Computed values

| compound | symmetry | case | theory | remark | result |
|---|---|---|---|---|---|
| CuPb2As3 | Cc | - | LDA | - | average DOS within approximately ±0.4 eV of the Fermi level 0.264 states/eV per atom |
| Zn4Be2Se4STe | No. 1 | - | GGA-PBEsol | - | min. optical phonon freq. at Γ (imag. as negative) 61.66 1/cm; mean electronic dielectric constant ε∞ 7.032; directionally averaged long-wavelength refractive index 2.652 |
| Ta2NbHfGe2 | No. 63 | pressurized to 5 GPa | PET-MAD-S 1.6 (machine-learned potential) | - | min. optical phonon freq. at Γ (imag. as negative) -59.54 1/cm |
| PtRu2 | No. 71 | - | GGA-PBEsol | - | volume 14 Å³/atom |
| ZnAuAgSiSe4 | No. 82 | - | r²SCAN | - | formation enthalpy -0.4 eV/atom |
| Heusler AlCo2Ta | - | -0.75% (001) biaxial strain | M06-SX | - | calculated bandgap energy 0.0 eV |
| Ge5SSe3Te | R3m | -0.5% biaxial strain in the (0001) plane | GGA-PBEsol | doubtful: it relaxed to a cell whose proportions differ from the given one's by over 8% | calculated minimum direct band gap 0.330 eV |
| Rh2Ru4TiTa | No. 123 | - | GGA-PBEsol | without LO-TO splitting | highest optical phonon frequency at Γ 232 1/cm |